Simulation summary

r2SCAN+rVV10 predicts that RuCp2 adsorbed on fluorinated bixbyite Y2O3(111), with 9.3 F per nm² (coverage 0.52 per nm², intact) (remark: one of several forms of this termination) has a shortest bond from adsorbate C to surface Y of 2.90 Å and a largest change in C-C bond length on adsorption of 0.010 Å.
r2SCAN predicts that the W-H pair (W on Ru's site and interstitial H) in Ru (P63/mmc) (96-site supercell, 2.00 Å apart, sharing 4 host neighbours, H beside 5 Ru) has a change in the relaxation volume on pairing of -0.1 Å³, a largest displacement of a host atom of 0.05 Å, a Bader charge of W of 0.90 e, a shortest W-Ru distance of 2.62 Å, a displacement of W off the lattice site of 0.05 Å and a Bader charge of H of -0.24 e.
rev-vdW-DF2 on r2SCAN+rVV10 geometries predicts that the reaction Ge-Se + HF → Ge-F + H-Se of one molecule with one Ge-Se bond in amorphous-phase GeSe (one representative reaction site, 2.37 Å bond, target Ge linked to 2 Se and 2 Ge, leaving-group Se linked to 2 Ge at 107° to that bond) (remark: barely checked against measurements; a learned potential made the glass; other bonds change too; probably about 0.2 eV too low, to judge by coupled cluster on molecules) has an activation barrier (from the molecule's lowest state beside the bond) of 0.79 eV.
HSE06 predicts that Be incorporated on the Al sublattice in corundum (Al2O3) (charge +1, spin 1, about C1 symmetry, nucleus: Al with 6 O at 1.84 to 2.02 Å, 1.98 Å from the atom with the most spin) (remark: the isotropic part lacks core polarization) has an isotropic ²⁷Al hyperfine coupling a of -11.8 MHz and an axial ²⁷Al hyperfine coupling b (A∥ = a + 2b) of -0.43 MHz.
r2SCAN gives a Zn atom (bonded to 4 O; 3.69 Å from the defect) at an O vacancy (charge +2; the missing O was bonded to 1 In and 2 Ga; nearest metals Ga at 1.9 Å, Ga at 2.1 Å, In at 2.1 Å, In at 3.3 Å and Ga at 3.5 Å) in amorphous InGaZnO_x (In/Ga/Zn molar ratio 3/2/1) (remark: not checked against measurements; a learned potential made the glass; includes a lasting rearrangement of the glass; without the cell's charged background, about 0.2 eV higher per unit of positive charge; with the core hole its sign may differ) an initial-state Zn 1s binding-energy shift (relative to its element's mean in the defect-free film) of 0.05 eV and an initial-state Zn 1s binding-energy shift (relative to the same atom without the defect) of 0.03 eV.
PBEsol predicts that the band of the Si-O stretch of OH bonded to Si (the higher in wavenumber of 2 such; one mode per cell) at the reacting site before the step O-Hf(C5H5)(NMe2)2* → O-HfH(C5H5)(NMe2)* + MeN=CH2 (earlier: HfCp(NMe2)3 binds at O-H and loses NMe2 as HNMe2) on α-cristobalite SiO2(101) with a single-silanol density of 4.9 nm⁻² (slab model with a cell area of 1.6 nm²) has a mean length of the stretching bonds of 1.612 Å.
r2SCAN+rVV10 with HSE06 band edges + a polaron self-interaction correction predicts that Li incorporated on the Zn sublattice in MgZnSe2 (P-4m2, tetragonal) (alloy with ordered site occupancies) (remark: this method missed its lab check on levels) has a zero phonon line (electron capture at charge 0) of 2.41 eV, a relaxation energy (electron capture at charge 0) of 0.57 eV, a mean phonon energy (electron capture at charge 0) of 27 meV, a lower bound on the Huang Rhys factor (electron capture at charge 0) of 21.4, a classical barrier to nonradiative capture (electron capture at charge 0) of 1.47 eV and an emission width at 300 K (electron capture at charge 0) of 0.42 eV.
LDA predicts that zinc blende AlN with Zn on 12.5% of the cation sites and Sn on 12.5% of the cation sites (stress-free, one quasi-random Al36Zn6Sn6N48 cell) (remark: not checked against measurements) has an energy relative to the wurtzite phase of -3.4 meV per formula unit.
HSE06//r2SCAN+rVV10 gives Al/β-Si3N4(0001) (single adatom, clean surface) (remark: the same calculation in r2SCAN+rVV10 missed its lab check on barriers; it lies within the top layers, so is no ordinary adatom; the surface is metastable, as it has a lower form) a hopping diffusion barrier in the easiest direction of 1.737 eV.
r2SCAN predicts that an O atom (bonded to 2 Ga; 2.30 Å from the defect) at an O vacancy holding one H (charge +1; as H on metal; the missing O was bonded to 3 Ga; nearest metals Ga at 1.8 Å, Ga at 2.1 Å, Ga at 2.9 Å, Ga at 3.1 Å and Ga at 3.7 Å) in amorphous GaZnO_x (Ga/Zn = 5/1) (remark: not checked against measurements; a learned potential made the glass; includes a lasting rearrangement of the glass; without the cell's charged background, about 0.2 eV higher per unit of positive charge; with the core hole its sign may differ) has an initial-state O 1s binding-energy shift (relative to its element's mean in the defect-free film) of -0.68 eV and an initial-state O 1s binding-energy shift (relative to the same atom without the defect) of 0.29 eV.
rev-vdW-DF2 predicts that the reaction Al(iPr-amd)I2* → Al(iPr-amd)I* + I* on Al/Cu-terminated η2-CuAl(001) (axes b < c < a) (iPr-amd: N,N'-diisopropylacetamidinate) (remark: this method missed its lab check; no saddle, as the path falls straight to the products) has an energy of the proposed path's top above the adsorbed reactant of 0.02 eV and an energy of the proposed path's top relative to the gas-phase reactant of -1.97 eV.
DD-PBE0 on HSE06 geometries gives Mn on Ga's site next to interstitial Be in wurtzite GaN (P63mc) (charge +2, spin 2, about Cs symmetry, nucleus: Ga with 4 N at 1.93 to 1.97 Å, 3.2 Å from the atom with the most spin, mean of 2 alike) a quadrupole coupling eQVzz/h of ⁶⁹Ga of 8.56 MHz and a net spin on the atom (in its Voronoi cell) of 0.010 electrons.